formula	space group	system	method	remark	formation energy from the elements [eV atom⁻¹]	experiment
NbWS4	#6	-	DFT-r2SCAN	doubtful: it includes the strain energy of another functional's geometry	-1.00	-
K2O6BrCl	R3m	-	r2SCAN+D3(BJ)-ATM	-	-0.79	-
cubic CeO2	-	-	DFT-PBEsol	-	-3.56	formation enthalpy -1089.4 kJ/mol (298 K)
GaSe	#194	-	DFT-PBE	-	-0.35	GaSe (phase not stated): formation enthalpy -146.4 kJ/mol (298 K)
BaLaGaO4	#19	-	DFT-PBE	-	-2.72	-
Mo2Cr	#139	-	DFT-PBE	-	0.07	-
InGaS2	R3m	sheet, 1 layer	r2SCAN+D3(BJ)	-	-0.70	-
beta-quartz GeO2	P6222	-	DFT-PBE	doubtful: it includes the strain energy of another functional's geometry	-1.48	GeO2 (phase not stated): formation enthalpy -538 kJ/mol (298 K)
LaYRu6B4	#191	-	DFT-PBE	-	-0.42	-
ordered In0.5Ga0.5Se	#8	-	DFT-r2SCAN	doubtful: it includes the strain energy of another functional's geometry	-0.66	-
HfZr4TaNbN7	#8	-	DFT-PBEsol	doubtful: it includes the strain energy of another functional's geometry	-1.72	-
CsGaS2-mC16	-	-	PBEsol+D3	doubtful: it includes the strain energy of another functional's geometry	-1.27	-